Compound, Method, Carbon-hydrogen distance in the activated complex (bond being broken) [Å], TS imaginary mode frequency with a frozen slab (absolute value) [cm⁻¹], Total net Bader charge of the adsorbed species in the TS geometry [e], Zero-point energy correction to the forward activation energy [eV]
the reaction CH3C(O)O* → CH2C(O)O* + H* on Rh(100), rev-vdW-DF2, 1.44, 792, -0.70, -0.16